DFT results

TaSi₇C₃Ge₅ (No. 160) by PET-MAD-S 1.6 (machine-learned potential) → bulk modulus B 110 GPa
TiB (No. 141) by DFT (PBEsol) → bulk modulus B 220 GPa
In₂BiSb (No. 115) by DFT (r2SCAN) → bulk modulus B 40 GPa
MgAl₂S₄ (No. 166) by PET-OMat-S+D3(BJ) (machine-learned potential) → bulk modulus B 46 GPa
Ta₃TiV₂Pt₂ (No. 107) by DFT (PBEsol) → bulk modulus B 222 GPa
Ca₂LaPt₂PdGe₃ (No. 38) by PET-OMat-S (machine-learned potential) → bulk modulus B 85 GPa
Pd3Fe7 (C2/m) by PET-OMat-S (machine-learned potential) → bulk modulus B 127 GPa
Nb₄Pd₃ (No. 191) by DFT (r2SCAN) → bulk modulus B 206 GPa
Hg₂Zn₂SSe₃ (No. 160) by PET-OMAD-S (machine-learned potential) → bulk modulus B 56 GPa
HgZn3S3Te (P3m1) by PET-MAD-S 1.6+D3(BJ) (machine-learned potential) → bulk modulus B 63 GPa
Zr₃Pt₄As₄ (No. 121) by DFT (PBEsol) → bulk modulus B 128 GPa
Co₂VSi₂ (No. 139), in the unit cell of Co₂ZrSi₂ by DFT (r2SCAN) → bulk modulus B 132 GPa